Computed values

Nb3Ru7Ir2 [P-4m2, no. 115], neutral vacant Nb site (next to 4 Ir and 8 Ru), 48-atom simulation cell by DFT-r2SCAN -> mean outward NN displacement Δr around the defect -0.087 Å, largest host-atom relaxation distance 0.105 Å
SrPt3 [R-3m], neutral Pt vacancy (site 2 of 3), 36-atom cell by DFT-r2SCAN -> mean outward NN displacement Δr around the defect -0.017 Å, largest host-atom relaxation distance 0.129 Å